Simulation summary

- bare Ru(0001) surface relative to amorphous SiO2 with 4.1 OH nm⁻², initial uptake of dicarbonyl(cyclopentadienyl)(ethyl)ruthenium after the inhibitor (dimethylamino)trimethylsilane (100 Pa; a full layer wherever it stays), P_prec = 10 Pa: transition-state theory on optB88-vdW//r2SCAN+rVV10 (no better than guessing on published processes) (remark: r2SCAN+rVV10 missed its lab check on sticking probabilities; first steps on ideal surfaces, not a film's selectivity; one patch of a glass that a learned potential made; the slab has a lower form; this approach missed its lab check on selectivity; uptake on Ru(0001) is rough; uptake on SiO2 may be too high) log10 of the uptake rate on Ru(0001) over that on SiO2 (150 °C) 30.2, log10 of the uptake rate on Ru(0001) over that on SiO2 (250 °C) 24.4